{"compound": "ZnGa2S4", "system": "2D form", "method": "PBEsol", "E_vac − E_CBM [eV]": 4.04}